Computed values

Zr3Pt4P4 (space group I-42m) was studied in r2SCAN+D3(BJ) (remark: doubtful), where its static dielectric constant ε0 equals 18.4.

Si3Nb4N7 (space group R-3m) (at 6 GPa) was studied in DFT (r2SCAN), where its volume per atom equals 9.6 Å³ per atom.

Within BEEF-vdW, YTaGa (space group P4/nmm) is found to have a volume per atom of 21.9 Å³ per atom.

AgAlGeO4 (space group I-4) (-2.4% biaxial strain in the (001) plane) was studied in HLE17, where its me* equals 0.67 m0.

TbPt4Au (space group F-43m) was studied in PET-OMat-S (machine-learned potential), where its GH equals 59.29 GPa, its polycrystalline Young's modulus (Hill) equals 159.7 GPa, its C11 equals 235.8 GPa, its C12 equals 141.8 GPa, its C44 equals 69.28 GPa and its Hill-averaged Poisson ratio equals 0.346.

Within DFT (r2SCAN), MgHg2Se3 (space group Cc) is found to have a shear sound speed (polycrystalline) of 1.521 km s⁻¹ and a Debye temperature derived from elastic moduli of 167.2 K.

Within PET-OMat-S (machine-learned potential), Cd4S3 (space group R-3m) is found to have a ΔEf of -0.37 eV per atom.

TaZnAl2 (space group P4/mmm) was studied in DFT (PBEsol), where its DOS within ~0.2 eV of EF equals 0.453 states/eV per atom and its mean Fermi velocity ⟨vF⟩ equals 5.874 10⁵ m/s.